| compound | symmetry | functional | Rashba parameter at the conduction band minimum (r2SCAN) [eV Å] | single-axis share of the spin texture at the conduction band minimum in r²SCAN [%] | overall uniaxial spin fraction at the conduction band minimum in r²SCAN [%] | r2SCAN VBM valley splitting [meV] |
|---|---|---|---|---|---|---|
| orthorhombic gallium sesquiselenide | C2221, #20 | r2SCAN with spin-orbit coupling | 0.13 | 57 | 57 | 0.000 |